* zinc-blende gallium(III) antimonide, Sc_Ga defect, charge 0, atom: Sb with 3 Ga at 2.64 to 2.65 Å and 1 Sc at 2.81 Å, 2.8 Å from the defect: PBEsol ΔSCF on r2SCAN geometries (remark: such values missed their lab check, which had only other elements; one k-point can split like atoms by about 0.3 eV) ΔE_B(Sb 3d) relative to the perfect crystal -0.28 eV
* diamond-cubic germanium in Fd-3m, Sb_Ge-Si_Ge, at the measured lattice, charge +1, atom: Sb with 1 Si at 2.58 Å and 3 Ge at 2.63 Å, part of the defect: PBEsol ΔSCF on r2SCAN geometries (remark: such values missed their lab check, which had only other elements; one k-point can split like atoms by about 0.3 eV) ΔE_B(Sb 3d) relative to Sb_Ge (q = +1) 0.03 eV